Simulation summary

crystal, space group, theory, remark, result, experiment
CrTlF₄, P4/mmm, r²SCAN, or more, electron mass in the heaviest direction 50 mₑ, -
A15 IrNb₃, -, r²SCAN, -, phonon-limited resistivity at 300 K along the best direction in r2SCAN 30.12 μΩ cm; ratio of the highest to the lowest resistivity by direction in r2SCAN 1; phonon-limited resistivity at 77 K by Ziman's formula in r2SCAN 4.30 μΩ cm; rise of the phonon-limited resistivity with temperature at 300 K in r2SCAN 0.37 % per K; Drude lifetime of the electrons at 300 K in r2SCAN 9.4 fs; plasma energy in r2SCAN 4.15 eV, -
RbLi6Te, P4/mmm, r²SCAN+rVV10, -, magnetic moment 0.11 μB per atom, -
ordered AgTe₀.₅S₁.₅, Cc, r²SCAN+rVV10, without LO-TO splitting, highest zone-center phonon 360 cm⁻¹, -
Ag3TeI, Pmn21, r²SCAN+rVV10, -, magnetic moment 0.00 μB per atom, -
PaH₂, Fm-3m, r²SCAN, -, density 10.19 g/cm³; energy above competing phases 69 meV/atom; cohesive energy 3.95 eV/atom; states at Fermi level 0.32 per eV per atom, -
CoBaTlF₆, F-43m, r²SCAN+U, -, magnetic moment 0.00 μB per atom, -
RaMo3Se3, P63/m, r²SCAN+rVV10, -, magnetic moment 0.00 μB per atom, -
Zr3GeO8, P-43m, "r²SCAN, of the electrons alone, at long wavelengths", -, refractive index 2.201; birefringence 0.000, -
HgCuBiS₃, Pc, PBE with spin-orbit coupling, -, Rashba coefficient of the conduction edge in PBE 1.53 eV Å; share of the conduction edge's spins on one axis in PBE 60 %; valley splitting of the valence edge in PBE 0.000 meV, -
alpha-NaFeO2-type SrHfN2, R-3m, r²SCAN, -, density 8.56 g/cm³; energy above competing phases 17 meV/atom; cohesive energy 6.03 eV/atom, -
SnF₂ (tin(II) fluoride), P42₁2, r²SCAN, -, formation energy -2.33 eV per atom, SnF2 (C2/c): formation enthalpy = -648.5 kJ/mol (298.15 K)